Computed values

According to ωB97M-V//r²SCAN+rVV10 with a CCSD(T) cluster correction, the etch step (*Si)SiCl3 + HCl(g) → *SiH + SiCl4(g) (HCl breaking the last Si-Si back bond) on Si(111) terminated with one H per outermost Si atom (1.15 nm² supercell) (remark: not checked against measurements) has an adsorption energy of the unreacted molecule (negative = exothermic) of -0.20 eV, a net reaction energy including product desorption, relative to the separated reactants of -0.39 eV, an E(adsorbed products) − E(separated reactants) of -0.61 eV and a desorption energy of the volatile product of 0.23 eV.